Calculated properties

We ran PBEsol+D3(BJ) on BaCaSn (Pnma) (remark: doubtful: it includes the strain energy of another functional's geometry) and found that its ΔHf is -0.81 eV/atom.

When SrPt2InSb (P21/m) is calculated with PET-MAD-S 1.6 (machine-learned potential), the ΔHf is -0.87 eV/atom.

We ran MACE-MPA-0 (machine-learned potential) on Ca7Pd2Au2 (Imm2) and found that its ΔHf is -0.62 eV/atom.

We ran PET-MAD-S 1.6 (machine-learned potential) on KNa2YCl6 (R3) and found that its ΔHf is -2.37 eV/atom.

We ran r2SCAN+rVV10 on Co2ZnGe (P4/mmm) and found that its ΔHf is 0.00 eV/atom.

When ordered Hf0.25Zr0.75S2 (R-3m) is calculated with rev-vdW-DF2, the ΔHf is -1.71 eV/atom.

When ScTiCo2 (Fm-3m) is calculated with GGA-PBEsol, the ΔHf is -0.37 eV/atom.

We ran PBEsol+D3(BJ) on CuClI (P-1) (remark: doubtful: it includes the strain energy of another functional's geometry) and found that its ΔHf is -0.49 eV/atom.